crystal & space group & case & method & remark & result \\
\hline
Ca2Cu2Al3 & C2/m & (20-1) surface, ending in 2 Ca over Al & r2SCAN & - & vacuum work function 3.21 eV \\
indium gallium zinc oxide InGaZnO$_{4}$ & P2/m & vacancy-N pair (VGa–NO), an ordered alloy & PBE0 & the host may rearrange around N_O–v_Ga(+4); N_O–v_Ga(+4) may not be converged; N_O(+4) may not be converged; the host may rearrange around v_Ga(0); v_Ga can rearrange into a lower defect & complex binding energy for $\mathrm{N_{O}}^{+4}$ + $\mathrm{Va_{Ga}}^{0}$ → ($\mathrm{N_{O}}$-$\mathrm{Va_{Ga}}$)$^{+4}$ (isolated defects minus complex) 5.72 eV \\